Crystal  Symmetry  System  Method  Remark  Surface energy [J/m²]
TiNbWAl  P4mm  (110) surface, 4.6 Å film  PBEsol  -  2.41
Mg₂IrSi₂  P4/mbm, No. 127  (100)-oriented surface, 6.2 Å thick film  r2SCAN  -  1.55
KAuSe  Cmcm, No. 63  (100)-oriented surface, 9.7 Å thick film  r2SCAN  -  0.21
V₃Mn  Fm3̄m, No. 225  (110)-oriented surface, 4.1 Å thick film  MACE-MPA-0 (machine-learned potential)  -  2.44
AuSn₂  C2/c, No. 15  (001)-oriented surface, 8.6 Å thick film  r2SCAN  -  0.56
Hf₆PdGa₂  P6̄2m, No. 189  (101̄0)-oriented surface, 6.7 Å thick film  SevenNet-l3i5 (machine-learned potential)  -  1.32
SrMgAg₂Zn₂  P3̄m1, No. 164  (112̄0)-oriented surface, 9.0 Å thick film  HSE06  doubtful: it includes the strain energy of another functional's geometry  0.80
ordered Cd₀.₂Hg₀.₈Te  Imm2, No. 44  (100)-oriented surface, 6.9 Å thick film  PET-MAD-S 1.6 (machine-learned potential)  doubtful: the cells may differ in a second way, such as a distortion that only some of them made, so their differences needn't come from the stated change  0.23
YTi2Co3  P4/mmm  (110) surface, 6.3 Å film  MACE-MPA-0 (machine-learned potential)  -  1.38
SrPdSb  I4₁md, No. 109  (100)-oriented surface, 6.7 Å thick film  SevenNet-l3i5 (machine-learned potential)  -  0.61
pyrite-type FeTe2  Pa-3  (001) surface, 15.4 Å film  PET-OMat-S (machine-learned potential)  -  0.65
PdIn2  I4/mcm  (100) surface, 9.8 Å film  HSE06  doubtful: it includes the strain energy of another functional's geometry  0.83